First-principles data

| crystal | space group | method | modulus of rigidity (G) [GPa] | Young modulus [GPa] |
|---|---|---|---|---|
| Al2 Ho1 Ni1 | #63 | DFT (r2SCAN) | 64.9 | 160 |
| Y2Ir12Si7 | P-3 | DFT (r2SCAN) | 120 | 310 |